First-principles data

HISS run on rhombohedral TaSe₂ in R-3m, (0001) plane strained biaxially by +3%, remaining dimensions unchanged finished: calculated VBM–CBM gap = 0.00 eV [observed: unstrained TaSe2 (phase not stated): band gap = 0 eV (a metal, no gap)]
HISS run on MnPdNi4 in F-43m finished: calculated VBM–CBM gap = 0.00 eV